Calculated properties

* TaWAs2 [Pmm2], -3.6% biaxial strain in the (100) plane: optB88-vdW lowest optical phonon at the zone centre (negative if imaginary) 69.51 cm⁻¹
* NiAs-type manganese selenide, +1% uniaxial strain along [1-100]: r²SCAN (remark: doubtful: the differences between the cells may be largely numerical noise or rounding) lowest optical phonon at the zone centre (negative if imaginary) 64.96 cm⁻¹
* Cl₂KPPb₂ [P6̄m2], at 2 GPa: PET-MAD-S 1.6 (machine-learned potential) lowest optical phonon at the zone centre (negative if imaginary) 42.63 cm⁻¹
* ordered AgScTe₀.₅Se₁.₅ [Fmm2]: PBEsol lowest optical phonon at the zone centre (negative if imaginary) 10.72 cm⁻¹